Calculated properties

crystal	space group	functional	VB1–VB2 splitting [eV]
Ca2MgAsP	Cmc2_1	DFT (r2SCAN)	0.03
C11H11BrO2S	Cc	r²SCAN+rVV10	0.00
MgAl2H8	P-3m1	r²SCAN+rVV10	0.00
Li2TlTaS4	I-42m	DFT (r2SCAN)	0.67